At the transition-state theory on RPBE with r2SCAN+rVV10's prefactor level, an individual copper adatom on a two-monolayer pseudomorphic palladium film on W(110) (remark: not checked against measurements; the added element's arrangement is assumed) shows a rate per path of hopping in the easiest direction (25 °C) of 470000 s⁻¹, a rate per path of hopping in the easiest direction (100 °C) of 1.1e+07 s⁻¹, a rate per path of hopping in the easiest direction (250 °C) of 4.3e+08 s⁻¹ and a rate per path of hopping in the easiest direction (400 °C) of 3.2e+09 s⁻¹.

According to transition-state theory on r2SCAN+rVV10 with PBEsol's prefactor, a Cu self-adatom on Cu(111) with 25 at.% Ru in the outermost layer (remark: not checked against measurements; the slab's magnetism may be an artefact; the added element's arrangement is assumed; only a scale, as the barrier is under 3 kT) has a rate per path of hopping in the easiest direction (100 °C) of 1.8e+11 s⁻¹, a rate per path of hopping in the easiest direction (250 °C) of 3.9e+11 s⁻¹ and a rate per path of hopping in the easiest direction (400 °C) of 5.8e+11 s⁻¹.